DFT results

## WMo2N3 (space group P-3m1), +0.8% biaxial strain in the (0001) plane
PBEsol results
electronic density of states near the Fermi level (within about 0.4 eV): 0.463 states/eV per atom
E_strain: 2.529 meV per atom
average of the two in-plane principal stresses (tension taken as positive): 5.671 GPa